DFT results

| Crystal | System | Method | Shortest Al-Ni distance [Å] | Shortest Al-Si distance [Å] | Expansion normal to the boundary, relative to the clean one [Å] |
|---|---|---|---|---|---|
| Al substituting for Ni at the (111) twin boundary in MnP-type NiSi | 0.88 solute atoms per nm² | r²SCAN | 2.45 | 2.50 | 0.04 |